First-principles data

[DFT (PBEsol)] CuI2Br [P21/m] (remark: without LO-TO splitting): top zone-centre optical mode = 168 cm-1
[DFT (r2SCAN)] InGaSSe [Pmn21] (remark: doubtful: it relaxed to a cell whose proportions differ from the given one's by over 8%; without LO-TO splitting): top zone-centre optical mode = 359 cm-1
[DFT (r2SCAN)] YFeGe2 [R-3m] (remark: not the ground state; doubtful; without LO-TO splitting): top zone-centre optical mode = 258 cm-1
[DFT (PBEsol)] CsAlH2 [Cmcm] (remark: without LO-TO splitting): top zone-centre optical mode = 1576 cm-1
[DFT (PBEsol)] CdSnZn2Te4 [I-4] (remark: without LO-TO splitting): top zone-centre optical mode = 178 cm-1
[PET-OMat-S (machine-learned potential)] CaPd2NiGa4 [R-3m] (remark: without LO-TO splitting): top zone-centre optical mode = 194 cm-1
[PET-OMat-S (machine-learned potential)] MnNi3Ga [C2/c] (remark: without LO-TO splitting): top zone-centre optical mode = 294 cm-1
[PET-OMat-S (machine-learned potential)] Mg5Au3 [I4/mcm] (remark: without LO-TO splitting): top zone-centre optical mode = 412 cm-1
[DFT (PBEsol)] InAuCuBi [P3m1] (remark: without LO-TO splitting): top zone-centre optical mode = 200 cm-1
[DFT (PBEsol)] Cu5Al2 [R-3m] (remark: without LO-TO splitting): top zone-centre optical mode = 318 cm-1
[DFT (PBEsol)] TiZnBi [I4/mmm] (remark: without LO-TO splitting): top zone-centre optical mode = 261 cm-1
[DFT (PBEsol)] NbCoP [P-62m] (remark: without LO-TO splitting): top zone-centre optical mode = 409 cm-1